reaction Mo(PhMe)2* → Mo(cyclo[C(CH2)CHCHCHCHCH])(PhMe)* + H* on Mo(110) precovered with 9.1 NH per nm², slab area 1.75 × 10⁻¹⁴ cm² per cell; RPBE//rev-vdW-DF2 (remark: the layer has a lower arrangement that the search missed; the barrier may be too high, as the path starts above the reactants' lowest state; the layer rearranges into a higher form than its reference, and a lower one may exist; the reactant is unbound in this method, so this means little); ETS − EIS, with the adsorbed reactant as initial state: 0.95 eV
Al(CH3)Cl2* → AlCl2* + CH3* on Al/Ru-terminated RuAl(110); r²SCAN+rVV10//rev-vdW-DF2 (remark: the same calculation in rev-vdW-DF2 missed its lab check; the slab's lower magnetic state isn't used); ETS − EIS, with the adsorbed reactant as initial state: 0.30 eV; Ea,app (from the gas-phase reactant): -2.12 eV
reaction Rh(MeCp)(chd)* → Rh(MeCp)* + chd* on Rh(211) precovered with 11.2 H per nm², 1.78 nm² cell, chd: 1,3-cyclohexadiene; optB88-vdW//rev-vdW-DF2 (remark: the same calculation in rev-vdW-DF2 missed its lab check on clean surfaces' barriers; an adsorbate's ring lies on the surface, and has nearly left its metal; DFT didn't follow the whole path; an earlier saddle may be higher); ETS − EIS, with the adsorbed reactant as initial state: 0.87 eV
the reaction NH3* → NH2* + H* on Ru(0001) precovered with 9.8 CO per nm², 1.02 nm² cell; RPBE//rev-vdW-DF2; ETS − EIS, with the adsorbed reactant as initial state: 1.82 eV; reverse activation barrier from the separately adsorbed products: 1.22 eV; ΔΔE_TS (covered − clean, each vs. gas phase): 0.31 eV